Formula  Space group  System  Functional  Remark  Result
Pd2Al3  P-3m1, no. 164  off-center substitutional Cl at the Al site, Al site, Wyckoff position 2d  LAK + defect scattering theory  not checked against measurements  Tr(Δρ_0)/(3c) (c → 0) 28.8 μΩ cm per at.%
CoSi2  Fm-3m, no. 225  off-center substitutional Ti at the Co site  RPBE + defect scattering theory  not checked against measurements  Δρ_0/c in the dilute limit 17.4 μΩ cm per at.%